Computed values

crystal & space group & functional & remark & energy of mixing from AlBNAs and GaBNAs in the P-6m2 structure [meV/atom] \\
\hline
AlGaB2N2As2 & Pmm2 & HSE06 & doubtful: it includes the strain energy of another functional's geometry & -1.223 \\